Within HSE06-D3(BJ)//r2SCAN+rVV10, the reaction O-H* + Ge2H6 → O-GeH3* + GeH4 (first ligand exchange; GeH3 = germyl) on SiO2(101) (α-cristobalite, 4.9 single silanols/nm²) (periodic cell with a 1.63 nm² cross section) is found to have an energy of the slab's lowest unoccupied state relative to the vacuum level after reaction and removal of any gas-phase product of -1.20 eV.
The etch step (*C)2(*CH)CH + HCl(g) → (*C)2(*CH)CCl + H2(g) (HCl replacing H) on diamond(100)(2×1) with a single H on every dimer atom (periodic slab with a lateral area of 1.01 nm²) was studied in r2SCAN+rVV10 (remark: its k-points omit Γ, so the gap may be too wide), where its slab LUMO energy vs. vacuum after reaction, with any gas-phase product removed equals -0.68 eV.
Within r2SCAN+rVV10, the etch step (*Ge)GeH2F + H2O(g) → *GeH + GeH2F(OH)(g) (H2O breaking the last Ge-Ge back bond) on Ge(111) with a single hydrogen atom chemisorbed on each first-layer germanium atom (periodic slab with a lateral area of 1.25 nm²) (remark: its k-points omit Γ, so the gap may be too wide) is found to have a slab LUMO energy vs. vacuum after reaction, with any gas-phase product removed of -3.20 eV.
Within HSE06-D3(BJ)//r2SCAN+rVV10, the reaction O-H* + Sn(NMe2)4 → O-Sn(NMe2)3* + HNMe2 (first ligand exchange) on hydroxylated β-Ga2O3(010), with 5.8 terminal OH and 5.8 bridging OH per nm² (1.37 nm² cell) is found to have an energy of the slab's lowest unoccupied state relative to the vacuum level after reaction and removal of any gas-phase product of -2.77 eV.